Calculated properties

r²SCAN+rVV10 gives a vacant O site near the interface between SiO₂ and relaxed Si₀.₅Ge₀.₅(001) (0.1 Å into the Si0.5Ge0.5 from interface 1, total charge 0, reaction: Si-Si + H2 → Si-H + H-Si) (remark: one path at one site in one model; the reactants have a lower arrangement; not checked against measurements) an IS energy referenced to the separated reactants, neutral site and gas-phase H₂ of 0.66 eV.

HISS gives V_O near the interface of amorphous SiO₂ deposited on monolayer MoS₂ (3.2 Å into the amorphous SiO2 from interface 1, total charge 0, reaction: Si-Si + H2 → Si-H + H-Si) (remark: one path at one site in one model; may include a change elsewhere in the stack; not checked against measurements) an IS energy referenced to the separated reactants, neutral site and gas-phase H₂ of -0.01 eV, a transition-state energy relative to the isolated neutral site and gas-phase H₂ of 2.42 eV and a final-state energy, EFS, with the bare neutral site and H₂ in the gas phase as the energy zero of -0.89 eV.

HISS gives a regular Al-O bond near the interface of amorphous Al2O3 on amorphous Si3N4 (1.1 Å into the amorphous Al2O3 from interface 1, total charge 0, reaction: Al-O + H2 → Al-H + H-O) (remark: one path at one site in one model; not checked against measurements) an IS energy referenced to the separated reactants, neutral site and gas-phase H₂ of 0.52 eV, a transition-state energy relative to the isolated neutral site and gas-phase H₂ of 2.05 eV and a final-state energy, EFS, with the bare neutral site and H₂ in the gas phase as the energy zero of 1.48 eV.

r2SCAN predicts that near-interface regular Si–O bond, a-Al₂O₃ on a-SiO₂ (0.4 Å into the amorphous Al2O3 from interface 1, total charge 0, reaction: Si-O + H2 → Si-H + H-O) (remark: one path at one site in one model; not checked against measurements) has an IS energy referenced to the separated reactants, neutral site and gas-phase H₂ of 0.05 eV and a final-state energy, EFS, with the bare neutral site and H₂ in the gas phase as the energy zero of 0.88 eV.